{"formula": "Nb2MoZn (110)", "sg": "P4/mmm", "case": "6.9 Å thick", "xc": "DFT-r2SCAN", "D(E) averaged from about 0.2 eV below to about 0.2 eV above E_F [states/eV per atom]": 0.891}
{"formula": "Hf4SbAsP2", "sg": "P-6m2", "case": "(11-20) surface, 7.4 Å film", "xc": "DFT-HSE06", "D(E) averaged from about 0.2 eV below to about 0.2 eV above E_F [states/eV per atom]": 0.420}
{"formula": "Zr4RuRh", "sg": "P4/mmm", "case": "(110) surface, 9.3 Å film", "xc": "DFT-HSE06", "D(E) averaged from about 0.2 eV below to about 0.2 eV above E_F [states/eV per atom]": 0.711}
{"formula": "VCr3 (110)", "sg": "Cmcm", "case": "9.3 Å thick", "xc": "DFT (LDA)", "D(E) averaged from about 0.2 eV below to about 0.2 eV above E_F [states/eV per atom]": 0.840}